Computed values

At the r²SCAN+rVV10 level, the etch step (*Si)2(*SiF)GeF + HF(g) → (*Si)(*SiF)GeF2 + *SiH (HF breaking the Ge-Si back bond; Ge in place of the reacting Si atom) on dimer-reconstructed Si(100)-(2×1) surface with each dimer atom capped by one F (1.18 nm² surface cell) shows a new Ge–F bond length in the product of 1.73 Å and a new Si–H bond length in the product of 1.48 Å. At the HSE06 on r²SCAN geometries level, an O atom (neighbours Zn at 1.89 Å (which has 4 O), In at 2.05 Å (5 O), In at 2.13 Å (5 O); 2.7 Å from the defect) at an O vacancy (charge +1; the missing O was bonded to 3 In and 1 Zn; nearest metals Zn at 1.8 Å, In at 2.2 Å, In at 2.3 Å, In at 2.5 Å and In at 3.6 Å) in amorphous In-Ga-Zn-O (In:Ga:Zn = 5:1:3) (remark: a learned potential made the glass; it may ionize in a larger cell; this form is never the stable one in HSE06) shows a Ns↑ − Ns↓ in the atom's PAW sphere of 0.004 electrons and a p-projected spin density integrated over the atomic PAW sphere of 0.022 electrons. According to r2SCAN meta-GGA, wurtzite AlN co-doped with Zn (12.5% of cation sites) and Ti (12.5% of cation sites) (zero external stress, random alloy modelled by one Al36Zn6Ti6N48 SQS) (remark: the same calculation in r2SCAN+rVV10 missed its lab check) has an electronic dielectric constant in the basal plane of 4.97 and an electronic dielectric constant along [0001] of 5.34. According to RPBE ΔSCF on r²SCAN+rVV10 geometries, a C atom (bonded to 3 H and C; one of 2 alike) of intact adsorbed acetone on p(2×1)-O/Mo(110) (0.5 ML, threefold hollow) (coverage = 0.89/nm2) (remark: not checked against measurements) has a core-level C 1s binding-energy shift (relative to C bonded to 3 H and C in gaseous acetone, after adding the adsorbate-free surface's work function) of -0.83 eV. According to RPBE, Pb substituting for Cu at the Σ5 (210)[001] symmetric tilt grain boundary in fcc Cu (one Pb atom per 0.14 nm² of boundary, pulled along its normal at 0 K with the lateral lattice held, 30-site bicrystal 3.6 Å across at its narrowest with boundaries 12 Å apart, strain counted from the clean bicrystal's length, tension positive) has a normal stress σ at a strain of 18% of 6.2 GPa and a normal stress σ at a strain of 21% of 6.8 GPa. According to optB88-vdW//r²SCAN+rVV10, the reaction AlMe3 → AlMe2* + Me* (AlMe3 = trimethylaluminium) at a full inhibitor layer of aniline (bound by aniline + OH* → C6H6N* + H2O; 4.5 per nm²) on a-Al2O3 with a surface OH coverage of 7.2 per nm² (1.11 nm² supercell) (remark: not checked against measurements; from a constrained structure, not a true saddle; one patch of a glass that a learned potential made; the slab has a lower form) has an apparent barrier (transition state vs. separated reactants) of 1.61 eV, a ΔE‡ (from the adsorbed state) of 2.15 eV and a TS energy on the inhibited surface relative to that on the uninhibited surface, each at its best site of 2.79 eV. At the ωB97X-D3(BJ) level, the product complex (PC) for HfF4 + HI → HfF3I + HF (protolysis, gas phase) (singlet state) shows an entropy difference ΔS vs. free reactants (298 K, 1 bar) of -115.7 J/(mol K) and a net Hirshfeld charge on the first reactant moiety of -0.06 e. According to r²SCAN+rVV10, a free-standing (100) film of 8 cation layers cut from brookite (Pbca) TiO2 (indexed on a 9.2 × 5.4 × 5.1 Å cell, bare) (remark: this method missed its lab check) has a percentage change from bulk in the separation of cation layers 1 and 2 (labelled from the surface inwards, mean of upper and lower faces) of -3.5 %, a percentage change from bulk in the separation of cation layers 2 and 3 (labelled from the surface inwards, mean of upper and lower faces) of -0.1 %, a percentage change from bulk in the separation of cation layers 3 and 4 (labelled from the surface inwards, mean of upper and lower faces) of -0.6 % and a percentage change from bulk in the separation of cation layers 4 and 5 (labelled from the surface inwards, mean of upper and lower faces) of -0.2 %. At the HSE06 ΔSCF level, a Si atom (bonded to 4 O at 1.59 to 1.63 Å; 2.7 Å from the defect's centre; 2.2 Å into the amorphous SiO2 from the interface) at an O vacancy (charge +2; 3.0 Å into the amorphous SiO2 from the interface) in a stack of amorphous InGaZnO4 with an amorphous SiO2 overlayer (remark: atoms' shifts narrowly missed their lab check; one small model of the interface; includes a wider rearrangement of the stack; atoms move off their sites; the frozen core made Si's shifts 12% too large in test molecules; not converged with the cell's size) shows a Si 2p binding energy shift relative to the average inside the defect-free amorphous SiO2 of 0.83 eV. At the RPBE level, MeSH adsorbed on Ru(0001), with a full layer of H in fcc hollows (coverage 0.99 per nm², intact) (remark: not checked against measurements) shows a ΔE_ads (negative means binding) of -0.02 eV. At the HSE06 on r²SCAN geometries level, an O atom (bonded to 1 In, 1 Ga and 1 Zn; 3.70 Å from the defect) at an O vacancy (charge 0; the missing O was bonded to 3 In; nearest metals In at 1.8 Å, In at 1.9 Å, In at 2.3 Å, Ga at 3.2 Å and Zn at 3.6 Å) in InGaZnO4 in a low-density amorphous state at 4.75 g/cm³ (remark: such values missed their lab check; a learned potential made the glass) shows a ¹⁷O C_Q of 3.96 MHz. At the RPBE on r²SCAN geometries level, Si(i) migration in Ta (space group #229) (remark: the same calculation in r2SCAN missed its lab check) shows a highest transition-state energy, with the substitutional dopant as the zero of energy of 3.11 eV.